Formula	Space group	Case	Functional	Remark	Result
ZrB2	P6/mmm	F trapped at a vacancy of Zr, F next to 1 B	r²SCAN+rVV10 on rescaled r²SCAN geometries	not checked against measurements	binding energy of interstitial fluorine to the vacancy excluding ZPE (positive for attraction) 3.10 eV; zero-point-corrected vacancy binding energy E_bind of interstitial F (ZPE from r2SCAN, positive when binding is favorable) 3.13 eV
hexagonal NbB₂	P6/mmm, no. 191	F bound to the Nb vacancy, F next to 1 B, host B displaced off the lattice sites	RPBE on rescaled r²SCAN geometries	not checked against measurements; the real crystal is probably full of vacancies, unlike this ideal one	binding energy of interstitial fluorine to the vacancy excluding ZPE (positive for attraction) 3.37 eV; zero-point-corrected vacancy binding energy E_bind of interstitial F (ZPE from r2SCAN, positive when binding is favorable) 3.36 eV
trigonal Ni₂Al₃	P-3m1, no. 164	F bound to the Ni vacancy, F next to 2 Al	r²SCAN+rVV10 on rescaled r²SCAN geometries	not checked against measurements	binding energy of interstitial fluorine to the vacancy excluding ZPE (positive for attraction) 1.05 eV; zero-point-corrected vacancy binding energy E_bind of interstitial F (ZPE from r2SCAN, positive when binding is favorable) 1.05 eV
trigonal Nb₂N	P-31m, no. 162	F bound to the N vacancy, the lowest of the inequivalent N sites, F next to 6 Nb	r²SCAN	not checked against measurements	binding energy of interstitial fluorine to the vacancy excluding ZPE (positive for attraction) 0.97 eV; ZPE-corrected binding energy of interstitial fluorine to the vacancy (positive for attraction) 1.01 eV